Simulation summary

Q: What does DFT-HSE06 give for barium zincate [Cmcm, no. 63] ((001)-plane biaxial strain: -1.5%) (remark: doubtful: two programs disagree under PBEsol)?
A: The minimum first-shell coordination distance d_min of Ba is 2.720 angstrom.

Task: estimate the DFT-HSE06 result for Ba2AgAuO4 [C2/m].
Answer: minimum first-shell coordination distance d_min of Ba 2.707 angstrom and longest Ba–neighbour distance in the first coordination sphere 2.754 angstrom

Task: estimate the DFT-PBEsol result for Ba3Ti2O7 [Fmm2, no. 42] (P = 2.5 GPa) (remark: doubtful).
Answer: minimum first-shell coordination distance d_min of Ba 2.695 angstrom

Q: What does DFT-r2SCAN give for rhombohedral double perovskite Ba2BiSbO6 ((0001)-plane biaxial strain: -1%) (remark: doubtful: two programs disagree under PBEsol)?
A: The minimum first-shell coordination distance d_min of Ba is 2.753 angstrom and the longest Ba–neighbour distance in the first coordination sphere is 2.753 angstrom.

Task: estimate the DFT-r2SCAN result for BaAs3 [C2/m, no. 12].
Answer: minimum first-shell coordination distance d_min of Ba 3.277 angstrom and longest Ba–neighbour distance in the first coordination sphere 3.785 angstrom

Q: What does DFT-r2SCAN give for Ruddlesden-Popper Ba2ZrO4 [I4/mmm, no. 139] (-1% uniaxial deformation along [100]) (remark: doubtful: two programs disagree under PBEsol)?
A: The minimum first-shell coordination distance d_min of Ba is 2.635 angstrom.

Q: What does DFT-PBEsol give for barium aluminate [C2, no. 5] (-3.6% [001] uniaxial strain, lateral dimensions fixed) (remark: doubtful)?
A: The minimum first-shell coordination distance d_min of Ba is 2.657 angstrom.

Task: estimate the DFT-r2SCAN result for BaSr3Mg2As4 [Cm, no. 8].
Answer: minimum first-shell coordination distance d_min of Ba 3.161 angstrom and longest Ba–neighbour distance in the first coordination sphere 3.450 angstrom

Task: estimate the DFT-r2SCAN result for Ba3Mg2As4 [C2/m, no. 12].
Answer: minimum first-shell coordination distance d_min of Ba 3.291 angstrom and longest Ba–neighbour distance in the first coordination sphere 3.647 angstrom

Q: What does DFT-r2SCAN give for BaSiP2O8 [C2/m, no. 12]?
A: The minimum first-shell coordination distance d_min of Ba is 2.765 angstrom and the longest Ba–neighbour distance in the first coordination sphere is 2.973 angstrom.

Task: estimate the DFT-r2SCAN result for palmierite-type Ba3Nb2O8 (remark: doubtful: two programs disagree under PBEsol).
Answer: minimum first-shell coordination distance d_min of Ba 2.571 angstrom